compound & space group & case & theory & result & lab value \\
\hline
rock-salt PbTe & - & temperature: 600, bands: hse06 & Boltzmann transport at a constant relaxation time (r²SCAN's bands fitted to HSE06's, with spin-orbit coupling) & intrinsic (undoped) thermoelectric power at 600 K -37 μV K⁻¹ & - \\
AgBr & P4/nmm & - & r²SCAN & conduction-band density of states effective mass 0.26 m_e; smallest principal value of the conduction-band effective mass tensor 0.26 m_e; maximum directional electron effective mass 0.30 m_e; energy of the next band above the CBM at the same k-point, relative to the CBM 4.11 eV; density of states effective mass of holes m$_{dh}$ 1.95 m_e; minimum eigenvalue of the hole effective-mass tensor 1.23 m_e & AgBr (Fm-3m): electron mass 0.3 m_e (polaron mass, low magnetic field, approximate, cyclotron resonance), hole mass 1.71 m_e (single crystal, polaron mass; one of two values from band anisotropy, cyclotron resonance) \\
Tl$_{3}$AsO$_{4}$ & P6$_{3}$ & - & HSE & computed band gap E$_{g}$ 3.21 eV & - \\
Re$_{2}$Pb$_{5}$O$_{12}$ & P$\bar{1}$ & - & r²SCAN+rVV10 & crystallographic density D$_{x}$ 7.84 g cm⁻³; energy above the lowest-energy combination of other phases 28 meV per atom; cohesive energy 4.98 eV atom⁻¹ & - \\
YHg3 & P63/mmc & - & r²SCAN & crystallographic density D$_{x}$ 12.27 g cm⁻³; energy above the lowest-energy combination of other phases -42 meV per atom; cohesive energy 1.80 eV atom⁻¹; DOS at the Fermi level 0.47 per eV per atom & - \\
TaScO$_{3}$F$_{2}$ & P2$_{1}$/c & no spin & r²SCAN & cell volume per atom 13.1 A^3/atom & - \\
La3Ge2Cl & Immm & - & r²SCAN, harmonic & ⟨F⟩_Ge (r²SCAN) 82 N/m & - \\
IrBaAs & P2$_{1}$3 & - & GGA-PBEsol & logarithmic average phonon frequency ω$_{log}$ 11.8 meV; product λ⟨ω²⟩ of EPC constant and mean square phonon frequency 71 meV² & - \\
NaRbO & P4/nmm & - & GGA-PBEsol & αK_T (PBEsol, 300 K) 4.16 MPa/K; isentropic temperature-pressure coefficient (PBEsol, 300 K) 15.4 K/GPa & - \\
SrHf(BO$_3$)$_2$ & R-3 & - & r²SCAN & maximum phonon frequency ω$_{max}$ at the Gamma point (no NAC) 1254 cm-1; dominant Raman peak position (700–1400 cm⁻¹ window) 1254 cm-1; scattering efficiency S of the strongest band at Raman shifts from 700 to 1400 cm⁻¹ 32.0 10⁻⁹ per cm and steradian; total Raman scattering efficiency in the 700–1400 cm⁻¹ range (excluding LO modes) 35.7 10⁻⁹ per cm and steradian; area of the dominant Raman band in the 700–1400 cm⁻¹ window normalised to the whole-spectrum area 24 % & - \\
LuAgTe$_{2}$ & P$\bar{4}$2$_{1}$m & - & r²SCAN & high-frequency relative permittivity 9.76; frequency of the lowest Γ-point optical mode 36 cm-1; maximum vibrational wavenumber 159 cm-1 & - \\
In4SnTeI4 & I4 & - & r²SCAN+rVV10 & conduction-band density of states effective mass 0.93 m_e; smallest principal value of the conduction-band effective mass tensor 0.29 m_e; maximum directional electron effective mass 0.64 m_e; energy of the next band above the CBM at the same k-point, relative to the CBM 0.35 eV; density of states effective mass of holes m$_{dh}$ 0.75 m_e; minimum eigenvalue of the hole effective-mass tensor 0.28 m_e & - \\